DFT results

Task: estimate the r2SCAN meta-GGA result for Cu4O(SeO3)3 [P-1].
Answer: NN Se–O separation 1.68 Å and NN Cu–O separation 1.91 Å

Q: What does r2SCAN meta-GGA give for Na3MnSc2S6 [C2/m]?
A: The NN Mn–S separation is 2.40 Å, the NN Sc–S separation is 2.56 Å and the NN Na–S separation is 2.80 Å.